Simulation summary

formula, case, functional, remark, result
h-BN, "boron-site vacancy (VB), at the measured lattice, charge -2, spin 1/2, about Cs symmetry, nucleus: B with 3 N at 1.39 to 1.47 Å, 1.39 Å from the atom with the most spin, mean of 2 alike", PBEsol on HSE06 geometries, -, ¹¹B isotropic HFCC -3.44 MHz; b(¹¹B) (A∥ = a + 2b) 3.23 MHz; e²qQ/h for ¹¹B 3.30 MHz; atomic spin population (Voronoi partitioning) 0.001 electrons
formation of [PdCl4]²⁻ from [PdCl3(H2O)]⁻ and Cl⁻ with loss of H2O in aqueous solution, -, ωB97M-V/SMD//B3LYP-D4 with 12 explicit outer waters, this method missed its lab check; the method's mean absolute error on like measurements is 1.8 log units, log10 of the stability constant at 25 °C -3.4; ΔG° of reaction at 25 °C 19.5 kJ/mol
bilayer of WSSe (S-W-Se from the bottom) on MoSSe (Se-Mo-S from the bottom) in AbA BcB stacking, "sites lettered from the bottom, anions in capitals, strained to a common lattice", optB86b-vdW, not checked against measurements, electrostatic potential offset between vacuum plateaus (top minus bottom) -52.7 mV; frequency of the shearing vibration between rigid layers 17.9 cm^-1; rigid-layer breathing mode frequency 30.2 cm^-1
"(Al, H) co-doped rutile TiO2 (1 Ti-site Al and 1 interstitial H in 8 f.u.)", "lowest arrangement found, (101) film clamped to the lattice of SnO2, space group P1, the ideal rutile cell's axes, single domain at 0 K and fixed strain", DFT-PBEsol, "the same calculation in r2SCAN+rVV10 missed its lab check; for one orientation of the dopants; the cell is polar, so this may be a frozen ferroelectric's response; undoped rutile TiO2 comes out much too soft", out-of-plane dielectric constant between fields of ±1 MV/cm 66.1; out-of-plane induced polarization at 1 MV/cm (stiffer sense) 5.69 μC/cm2; energy-storage density W at 1 MV/cm normal to the film in the stiffer sense 2.83 J/cm³